Simulation summary

Within r2SCAN+rVV10, the band of the antisymmetric C-H stretch of CH3 bonded to N (2 modes per cell) at the reacting site before the step NMe2* + H* → HNMe2 (earlier: HNMe2 dissociates at a bond to H) on bare (110)-oriented Mo (computational cell 1.1 nm² in area) is found to have an average bond length for the stretching mode of 1.099 Å and a longitudinal Cartesian force constant between the bonded atoms of 28.3 eV/Å².
Within HSE06 on r2SCAN geometries, a Zn atom (bonded to 5 O at 1.98 to 2.39 Å) in a-In-Zn-O (cation ratio In:Zn = 1:2) (quenched, defect-free, sample ID 7) (remark: such values missed their lab check; a learned potential made the glass) is found to have a nuclear quadrupole coupling constant C_Q of ⁶⁷Zn of 35.1 MHz.
the reaction of adsorbed cyclo[CH(O)CH2CH2CHCHCH2CH2CH] with adsorbed O to adsorbed cyclo[CCH(O)CH2CH2CHCHCH2CH2] and OH on Ir(100) was studied in RPBE//rev-vdW-DF2, where its activation energy relative to the separately adsorbed reactants equals 0.66 eV.
iridium interstitial in amorphous Si4O5N2 (q = +3, EF = Eg/2 above the VBM, average of the lowest-energy sites of all cells) was studied in r2SCAN+rVV10 on r2SCAN geometries (remark: not checked against measurements; a learned potential made the glass), where its incorporation energy with respect to bulk Ir equals 9.00 eV and its solution energy with a gas-phase Ir atom as reference equals 1.43 eV.
Within LAK on r2SCAN geometries, an O atom (bonded to 4 In; to 3 In without the defect; 2.40 Å from the defect) at an O vacancy (charge +2; the missing O was bonded to 3 In; nearest metals In at 2.0 Å, In at 2.1 Å, In at 2.2 Å, In at 3.4 Å and In at 3.6 Å) in amorphous In2O3 (a-In2O3) (remark: such values missed their lab check; a learned potential made the glass) is found to have a ¹⁷O NMR quadrupolar coupling parameter C_Q of 4.16 MHz.
Within r2SCAN ΔSCF on r2SCAN+rVV10 geometries, a Cl atom (in Cl3Si; bonded to Si; one of 3 alike) of reacted SiCl4 (split into Cl3Si (on O) and Cl (on Hf)) on amorphous HfO2 with 6.7 F atoms/nm² (surface concentration Γ = 0.84 nm⁻²) (remark: not checked against measurements; one small patch, and a learned potential made the glass; the surface is metastable, as it has a lower form; other products may be lower) is found to have a Cl 2p3/2 binding energy shift relative to Cl bonded to Si in gas-phase SiCl4 of -1.07 eV, an initial-state contribution to the Cl 2p3/2 core-level shift relative to Cl bonded to Si in gas-phase SiCl4 of 0.01 eV and a final-state term of ΔBE(Cl 2p3/2) vs. gas-phase SiCl4 (reference Cl bonded to Si) of -1.08 eV.
Within r2SCAN+rVV10, wurtzite ZnS alloyed with Ca at 33.3% of the cation sites (cell and ions relaxed to zero stress, single Zn32Ca16S48 SQS cell) is found to have an effective coordination of Zn atoms of 3.9, an average bond length of Zn of 2.350 Å, an effective coordination of Ca atoms of 4.4, an average bond length of Ca of 2.710 Å, an effective coordination of S atoms of 3.6 and an average bond length of S of 2.412 Å.
Within rev-vdW-DF2, RhCl adsorbed on Rh(211) with an P precoverage of 3.7 nm⁻² (slab area 1.07 × 10⁻¹⁴ cm² per cell) is found to have a net QTAIM charge on the adsorbate of -0.25 e, a ΔΦ_ads of 0.00 eV and a top harmonic vibrational frequency of the adsorbed species of 232 cm⁻¹.
As substituting for O in tetragonal rutile tin(IV) oxide (q = +3, As relaxed off-site to a vacancy–interstitial-like geometry, no electron–phonon scattering, isotropic average) was studied in r2SCAN + T-matrix and Boltzmann transport (remark: this method missed its lab check on dopants that give free carriers; the defect's scattering is probably a little low), where its lattice thermal conductivity at room temperature for a defect concentration of 1 × 10¹⁷ cm⁻³ equals 47.0 W/(m·K), its lattice thermal conductivity (LTC) with 1 × 10^18 defects/cm^3 at room temperature equals 46.2 W/(m·K), its lattice heat conductivity for 1 × 10¹⁹ defects per cubic centimeter at room temperature equals 39.7 W/(m·K), its lattice thermal conductivity at room temperature for a defect concentration of 1 × 10²⁰ cm⁻³ equals 21.4 W/(m·K) and its lattice thermal conductivity at room temperature for a defect concentration of 1 × 10²¹ cm⁻³ equals 7.64 W/(m·K).
Within PBEsol on HSE06 geometries, a defect pair of Ca substituting for Al and C substituting for N in 2H-aluminium nitride (charge +1, spin 1/2, about Cs symmetry, nucleus: N with 4 Al at 1.85 to 1.90 Å, 2.82 Å from the atom with the most spin, mean of 2 alike) (remark: this charge is never the stable one) is found to have an isotropic hyperfine parameter A_iso of ¹⁴N of 1.60 MHz, a ¹⁴N anisotropic hyperfine constant b (A∥ = a + 2b) of 3.65 MHz, a quadrupolar coupling constant CQ for nitrogen-14 of 0.13 MHz and an integrated spin magnetization in the atom's Voronoi volume of 0.068 electrons.
polar orthorhombic HfO2 (space group 29) with cation-site La at 12.5% and compensating O vacancies on 3.12% of the O sublattice ((001) film with εxx = εyy = +2% in the film plane, one quasirandom Hf28La4O62 supercell, monodomain, index 1 for the long axis, index 3 for the polarization direction relative to fluorite) was studied in DFT-r2SCAN (remark: not checked against measurements; the polar phase is strongly distorted), where its C11 equals 225 GPa, its C22 equals 311 GPa, its C33 equals 337 GPa, its C23 equals 108 GPa, its C13 equals 79 GPa and its C12 equals 73 GPa.
Adsorbed atomic C on the (110) surface of wolfram [No. 229] (C adsorbed at the step of unreconstructed vicinal (5 4 -1), binding to 1 W at the edge, 1 on the terrace and 2 at the foot of the step, 11.6 Å wide terraces, one C every 8.2 Å along the [1-11] step direction) was studied in r2SCAN+rVV10 on rescaled PBEsol geometries (remark: not checked against measurements), where its E − E(most stable terrace site) equals 0.23 eV.
Within rev-vdW-DF2//r2SCAN+rVV10, the reaction Sr(dmae)* + F* → Sr vacancy + SrF(dmae)(g) (dmae = 2-dimethylaminoethoxide) at a top Sr atom (originally bonded to 7 F) on SrF2(111) (1.29 nm² cell) (remark: not checked against measurements) is found to have a ΔE_des of the etch product of 6.12 eV.
Within PBE0-D3(BJ)//ωB97X-D3(BJ), gaseous La(OAc)3 (name: tris(acetato)lanthanum) (remark: not checked against measurements; the ion is at best metastable) is found to have an adiabatic electron affinity (AEA) of -0.10 eV and an anion vertical detachment energy of 0.66 eV.
Within DFT-HSE06, a defect pair of a Mg monovacancy and Ti substituting for Mg in magnesium monoxide [No. 225] (charge +1, spin 1/2, about Cs symmetry, nucleus: O with 6 Mg at 2.08 to 2.15 Å, 2.96 Å from the atom with the most spin) (remark: HSE06, which gave the structure, may spread the hole too far) is found to have an a_iso(¹⁷O) of -1.25 MHz, an axial component of the ¹⁷O hyperfine tensor, (A∥ − A_iso)/2 of -3.71 MHz, a ¹⁷O CQ of -0.59 MHz, an asymmetry parameter of the electric-field-gradient (EFG) tensor of 0.63, an integrated spin magnetization in the atom's Voronoi volume of 0.020 electrons and an integrated p spin density inside the atomic PAW sphere of 0.018 electrons.
The etch step H2O2(g) → H2O (near the surface, with no covalent bond to it) + O (on the site's neighbour Ge and a further Ge), with the surface's Ge-Ge parted (the first reaction of H2O2 near the Si-Ge back bond of (*Ge)(*GeH)(*Si)SiH) on H-terminated Si0.5Ge0.5(100)-(2×1) with one H per dimer atom (near the site: one Ge that starts bonded to Si at 2.40, Ge at 2.43, Ge at 2.45 and Ge at 2.45 Å, 1.22 nm² cell) was studied in transition-state theory on RPBE//r2SCAN+rVV10 (remark: r2SCAN+rVV10 missed its lab check on barriers; another bond may react more easily; one random arrangement of the alloy), where its log base 10 of the number of barrier crossings per second per open site from the gas at 25 °C and 1 Torr equals -10.4, its log base 10 of the number of barrier crossings per second per open site from the gas at 250 °C and 1 Torr equals -4.6 and its log base 10 of the number of barrier crossings per second per open site from the gas at 600 °C and 1 Torr equals -1.3.
Within RPBE//rev-vdW-DF2, SiH2I2(ads) → SiH2I(ads) + I(ads) on tetragonal WSi2(112) (Si termination, I precoverage 5.6 nm⁻²) (slab area 1.24 × 10⁻¹⁴ cm² per cell) (remark: not checked against measurements; the surface itself rearranges; the layer rearranges into a higher form than its reference, and a lower one may exist; an adsorbed state may be short-lived; the layer has a lower arrangement that the search missed; may include a further rebuilding of the surface) is found to have an energy of reaction with all species adsorbed separately of 2.17 eV.
Within r2SCAN+rVV10//rev-vdW-DF2, the reaction TiF4(g) + 7/2 SiCl4(g) + 15/2 H2(g) → TiSi2(s) + SiHF3(g) + 1/2 SiF2(g) + 14 HCl(g) (remark: this method missed its lab check, putting depositions too far uphill) is found to have a ΔE_elec of reaction of 10.96 eV, a free energy of reaction, ΔGr, at 200 °C and a partial pressure of 1 bar for each gas of 8.13 eV, a free energy of reaction, ΔGr, at 300 °C and a partial pressure of 1 bar for each gas of 7.53 eV and a free energy of reaction, ΔGr, at 400 °C and a partial pressure of 1 bar for each gas of 6.94 eV.
Within DFT-r2SCAN, nickel monogermanide [No. 62] (MnP-type, b < a < c, uniaxial tension along [100], all other stress components relaxed) is found to have a dilatation at 26.2% applied strain in tension of 2.6 % and a dilatation at 27.5% applied strain in tension of 2.3 %.
Within DFT-r2SCAN, Li diffusion by exchange with a vacancy in trinickel silicide [No. 221] (substitutional on the Ni site, paired with V_Ni) (remark: this method missed its lab check; an upper bound) is found to have a diffusion activation energy at constant vacancy concentration of 1.02 eV.
Within r2SCAN-D4/SMD//B3LYP-D4, the aqueous cleavage of the Sn-N bond of SnF3-NHSn(OH)3 (a cluster model of the oxidised surface of a nitride of Sn) by OH⁻ (3 further explicit waters, etchant at 1 mol/L, hydrolysis) (remark: this method missed its lab check; rough, as its top isn't a saddle; the metal has fewer neighbors than in many solids, so may react far more easily than its film; the metal may hold too few waters; ωB97M-V's barriers on metals are below measured ones; forms with a further bridge, which can be much lower, were left out) is found to have an effective activation Gibbs energy at 25 °C (maximum rise above the lowest preceding minimum, reactants included) of 96.8 kJ/mol and a log10 of the Eyring rate constant per bond (s⁻¹) at 25 °C and 1 M etchant of -4.2.
Within harmonic transition-state theory on RPBE//rev-vdW-DF2, Al(CH3)2Cl* → Al(CH3)Cl* + CH3* on the (110) face of CoAl, Al/Co-terminated, with 3.3 PF3 nm⁻² preadsorbed (slab area 0.91 × 10⁻¹⁴ cm² per cell) (remark: an adsorbate has partly split; may be too fast, as any rise to the separated fragments isn't counted; the reactant is unbound in this method, so this means little) is found to have a log10 of the forward rate constant in s⁻¹ at 200 °C of 10.4, a log10 of the forward rate constant in s⁻¹ at 300 °C of 10.7 and a log10 of the forward rate constant in s⁻¹ at 400 °C of 10.9.
AlH(CH3) adsorbed on Al-terminated Al3Ti(110) precovered with 15.0 F per nm² (slab area 1.4 × 10⁻¹⁴ cm² per cell) was studied in RPBE//rev-vdW-DF2 (remark: the same calculation in rev-vdW-DF2 missed its lab check on clean surfaces; the surface itself rearranges; the layer has a lower arrangement that the search missed; may include a further rebuilding of the surface; it binds differently on the clean surface), where its change in adsorption energy relative to the clean surface (positive = weaker binding) equals -0.16 eV.
Within r2SCAN molecular dynamics, the recoil ejection of O from the surface of bare anatase TiO2(101) (one run with a 9.531 eV kick on the outermost O, 2-fold O-Ti bonded to the surface, 25° from the outward normal at a random open azimuth, 1.16 nm² surface cell at 0 K) is found to have a magnetic moment from the spin density inside the O's atomic spheres at a simulation time of 6.16 fs of 0.00 Bohr magnetons, a magnetic moment from the spin density inside the O's atomic spheres at a simulation time of 12.83 fs of 0.81 Bohr magnetons, a magnetic moment from the spin density inside the O's atomic spheres at a simulation time of 23.12 fs of 1.01 Bohr magnetons, a magnetic moment from the spin density inside the O's atomic spheres at a simulation time of 34.39 fs of 1.17 Bohr magnetons and a magnetic moment from the spin density inside the O's atomic spheres at a simulation time of 51.13 fs of 1.29 Bohr magnetons.
Ge-O bond breaking by acid hydrolysis (H3O⁺, aqueous) in the Ge(OH)3-OGe(OH)3 cluster model of GeO2 (etchant 1 mol dm⁻³, 1 additional explicit solvent water, associative mechanism) was studied in LC-ωPBE-D3(BJ)/SMD//B3LYP-D4 (remark: this method missed its lab check; the change with temperature is unreliable; with so few waters the barrier may be far off), where its log10 of the Eyring rate constant per bond (s⁻¹) at 80 °C and 1 M etchant equals 3.3 and its log10 of the Eyring rate constant per bond (s⁻¹) at 160 °C and 1 M etchant equals 3.4.
aqueous [Rh(CH3N5)(OH)(H2O)4]²⁺ (octahedral, singlet, ligand bound by 1 ring N, protonated at ring N; ligand, in any protonation state: 5-aminotetrazolate) was studied in ωB97M-V/SMD//B3LYP-D4 with no outer waters, where its Wiberg bond index (WBI) for Rh–N(ligand ring) equals 0.48, its Wiberg bond order of the Rh–hydroxide bond equals 0.57, its WBI_min(Rh–OH2) equals 0.26 and its highest Wiberg bond index (WBI) between Rh and a coordinated water molecule equals 0.35.
outward migration of oxygen at the Co/Si-terminated (110) surface of CoSi2 (surface coverage of 4.9 O atoms per nm², 4 per supercell, most weakly adsorbed atom going from its most favorable site no deeper than 2.15 Å to its most favorable surface site, the rest left on the surface) was studied in rev-vdW-DF2 + harmonic transition-state theory (remark: not checked against measurements; a whole plane shifted sideways, so it may depend on the slab's size), where its log₁₀ k (T = 200 °C, k in s⁻¹) equals 7.1, its log₁₀ k (T = 300 °C, k in s⁻¹) equals 8.1 and its log₁₀ k (T = 400 °C, k in s⁻¹) equals 8.9.
Within HSEsol, Al on Si's site next to O on N's site in Si2N2O [Cmc21] (in its lowest form at each charge) (remark: one charge would lose its carrier to a band; not checked against measurements) is found to have a (+1/0) donor level above the valence band of 0.00 eV, a pressure dependence of the (+1/0) level above EV, d(ET − EV)/dP of 13 meV/GPa and a ∂(E_CBM − ε(+1/0))/∂P of 46 meV/GPa.
S on As's site in luzonite Ga3AlAs4 [P-43m] (an ordered alloy, in the growth that favours it most, with chemical potentials relative to the elements of -1.84 eV for S and -0.9 eV for As) was studied in r2SCAN with HSE06 band edges (remark: not checked against measurements), where its formation energy at the VBM for charge state +1 equals -0.12 eV, its formation energy at the VBM for charge state -1 equals 3.56 eV and its formation energy for EF in the middle of the band gap equals 0.72 eV.
Within ωB97M-V//r2SCAN+rVV10, the reaction Al(tfac)* + 2 F* → Al vacancy + AlF2(tfac)(g) (tfac = trifluoroacetylacetonate) at a top Al atom (originally bonded to 5 F) on α-AlF3(01-12), five-coordinated site (periodic surface cell, 1.92 nm² in area) (remark: not checked against measurements) is found to have a ΔE_des of the etch product of 5.89 eV.
interstitial F at the coincidence interface of B20 CoSi(001) with Ru(0001) (one solute atom per 0.96 nm², matched at 5:15 surface cells, rotated by 11.6°, Ru strained by 2.5% and -1.4%) was studied in RPBE (remark: the same calculation in r2SCAN missed its lab check; an idealized interface, with no sites tried inside the Ru; the interface was relaxed in a higher electronic state; the host has moments that may be an artifact; the conductor would break within itself first), where its Rice-Wang strengthening energy per solute atom (positive = strengthening, negative = embrittling), solute remaining on the Ru surface equals -3.14 eV.
Within HSE06 ΔSCF on r2SCAN+rVV10 geometries, a surface Si atom (bonded to 3 Si, and to N of the adsorbate; 0.3 Å below the adsorbate-free surface's top heavy atom; one of 2 alike) beside intact adsorbed Ta(NtBu)(NEt2)3 on bare Si(100), with buckled dimers (p(2×2)) (coverage 0.42 per nm²) (remark: its lab check passed, but had no case like this; at best metastable, as a reacted form is lower) is found to have a Si 2p3/2 core-level binding energy (CLBE, from the surface's pre-adsorption vacuum level, aligned to one measured peak) of 104.73 eV and an EB(Si 2p3/2) − EB(substrate Si 2p3/2) of 0.44 eV.